With HSE06 hybrid DFT, we obtain for Ba4Na4Se3SF4 [I4mm] an energy relative to the composition-weighted average of BaNaSeF and BaNaSF in their P4/nmm forms of 2.181 meV/atom.